Calculated properties

crystal & case & theory & remark & E$_{TS}$ − E(gas-phase reactant) [eV] \\
\hline
splitting of surface-bound HCHO into surface-bound HCO and H on the ruthenium (0001) surface already carrying 1.9 ethylcyclopentadienyl ligands per square nanometer & 1.59 nm² cell & r2SCAN+rVV10//rev-vdW-DF2 & the same calculation in rev-vdW-DF2 missed its lab check on clean surfaces' barriers; any barrier to entering the layer is left out & -1.52 \\
reaction MoCp2Cl2* → MoCp2Cl* + Cl* on Mo(110) precovered with 1.7 (Cp) per nm² & 1.75 nm² cell & optB88-vdW//rev-vdW-DF2 & the same calculation in rev-vdW-DF2 missed its lab check on clean surfaces' barriers; the path may rise further; any barrier to entering the layer is left out; only an estimate, as no saddle converged; further bonds break past the saddle & -2.07 \\
CH$_3$CH$_2$I(a) → CH$_2$CH$_2$I(a) + H(a) on Rh(111) precovered with 1.3 hexafluoroacetylacetonato ligands/nm² & 1.57 nm² cell, hfac: hexafluoroacetylacetonate & optB88-vdW//rev-vdW-DF2 & the same calculation in rev-vdW-DF2 missed its lab check on clean surfaces' barriers; any barrier to entering the layer is left out; further bonds break past the saddle & -0.77 \\